Calculated properties

crystal; space group; system; method; remark; result
cubic BAs; F-43m; Si on As's site, with the pure elements as reservoirs; rev-vdW-DF2 with HSE06 band edges; not checked against measurements; "formation energy with Fermi level in mid gap 0.08 eV; most stable charge with Fermi level in mid gap -1 e"
4H-SiC; P63mc; interstitial Ti, 4H polytype, charge +3, spin 1/2, about Cs symmetry, nucleus: Ti with 6 C at 1.96 to 2.42 Å and 6 Si at 2.23 to 2.54 Å, part of the defect and with the most spin; r2SCAN on HSE06 geometries; "transition-metal guests' couplings missed their lab check; a mean over unlike nuclei or directions; much of the isotropic part may be the PAW potential's error; the orbital term is left out, and may be large; in a test radical the isotropic part was over 25% off the all-electron value"; isotropic ⁴⁷Ti hyperfine coupling a 12.8 MHz
HfO2/SiO2 on (001) Si0.75Ge0.25 coherently strained to silicon; -; "Si atom (bonded to 1 O at 1.67 Å, 2 Si at 2.38 to 2.50 Å and 1 Ge at 2.46 Å; 1.3 Å from the defect's centre; 0.2 Å into the Si0.75Ge0.25 from the Si0.75Ge0.25/SiO2 interface at the channel's upper face) at an O vacancy (charge 0; at the Si0.75Ge0.25/SiO2 interface at the channel's upper face) in a stack"; HSE06; "one small model of the interface; the alloy is an ordered stand-in"; intrinsic-atomic-orbital (IAO) charge of Si (ground state) 0.57 e
PCl3 + Cl⁻ channel of DEA to gaseous PCl4; -; -; CCSD(T)//ωB97X-D3(BJ); not checked against measurements; thermochemical threshold energy at 0 K -2.69 eV
amorphous InGaZnO4 with a low mass density of 5.24 g cm⁻³; -; "In atom (with a share of the trapped electrons; neighbours O at 2.16, 2.19, 2.29 and 2.33 Å; nearest metal Ga at 2.70 Å; 4.15 Å from the defect) at interstitial H (charge -1; as a hydroxyl; nearest metals In at 2.4 Å, In at 2.5 Å, Zn at 2.6 Å, Zn at 2.8 Å and Ga at 3.1 Å)"; LAK ΔSCF on r2SCAN geometries; "not checked against measurements; a learned potential made the glass; metals trap two of the electrons, and in HSE06 such forms are almost never as stable as charge +1; includes a lasting rearrangement of the glass; without the cell's charged background, about 0.2 eV higher per unit of positive charge"; core-level In 3d binding-energy shift (relative to its element's mean in the defect-free film) -0.42 eV
non-crystalline In–Ga–Zn oxide with [In]:[Ga]:[Zn] = 1:3:2; -; "O atom (bonded to 3 Ga and 1 Zn; to 3 Ga without the defect; 3.33 Å from the defect) at an O vacancy (charge +2; the missing O was bonded to 1 In, 1 Ga and 1 Zn; nearest metals Zn at 1.7 Å, Ga at 2.0 Å, In at 2.3 Å, Ga at 2.6 Å and Ga at 2.8 Å)"; r2SCAN; "such values missed their lab check; a learned potential made the glass; the sign means little, as η is near 1"; "quadrupole coupling C_Q of ¹⁷O 3.10 MHz; field-gradient asymmetry η 0.94"
gas-phase dissociative electron attachment e⁻ + Ta(NtBu)F → TaF + NtBu⁻; -; -; r2SCAN-D4//ωB97X-D3(BJ); not checked against measurements; thermochemical threshold energy at 0 K 5.81 eV
isolated neutral F–Si diatomic system; -; lowest electronic state found, relative to the separate atoms; scalar-relativistic r2SCAN; not checked against measurements; interaction energy (1.4 Å apart) -5.122 eV
Al5 Ge5 V2; Cmcm, orthorhombic; r2SCAN structure, axes a < c < b; HSE06; -; "product ρλ of resistivity and mean free path (constant mean free path, along a) 50.5 ×10⁻¹⁶ Ω m²; product ρλ of resistivity and mean free path (constant mean free path, along b) 28.0 ×10⁻¹⁶ Ω m²; product ρλ of resistivity and mean free path (constant mean free path, along c) 26.7 ×10⁻¹⁶ Ω m²; product ρλ of resistivity and mean free path (constant mean free path, from the conductivity's mean over directions) 32.3 ×10⁻¹⁶ Ω m²"
β-Ga2O3; C2/m; Ge on Ga's site next to a vacancy of Ga, charge 0, spin 1, on the Ga site with 4 O at a mean 1.84 Å and the Ga site with 4 O at a mean 1.84 Å, about C2h symmetry, nucleus: Ga with 6 O at 1.92 to 2.11 Å, 3.47 Å from the atom with the most spin, mean of 2 alike; DD-PBE0 on HSE06 geometries; -; "quadrupole coupling eQVzz/h of ⁶⁹Ga 13.0 MHz; net spin on the atom (in its Voronoi cell) -0.001 electrons"
anatase TiO2; I41/amd; Mg on Ti's site, charge -1, spin 1/2, about C2v symmetry, nucleus: Ti with 6 O at 1.84 to 2.07 Å, 2.07 Å from the atom with the most spin, mean of 2 alike; PBEsol on HSE06 geometries; this charge is never the stable one; "isotropic ⁴⁷Ti hyperfine coupling a 2.67 MHz; axial ⁴⁷Ti hyperfine coupling b (A∥ = a + 2b) -0.14 MHz; quadrupole coupling eQVzz/h of ⁴⁷Ti 14.4 MHz; net spin on the atom (in its Voronoi cell) -0.022 electrons"
acetic acid adsorbed on θ-TaN(0001), with a full layer of NH in the places of the next N; -; coverage 1.12 per nm², intact; r2SCAN+rVV10; an idealized termination; "net Bader charge on the adsorbate -0.04 e; work function change on adsorption -0.07 eV"